Calculated properties

[r2SCAN+rVV10] GaAlN2 [R3m, No. 160], R3m order with 25% unlike pairs (remark: doubtful: it includes the strain energy of another functional's geometry): energy difference ΔE with respect to the R3m arrangement having 38% dissimilar-atom pairs = 0.661 meV/atom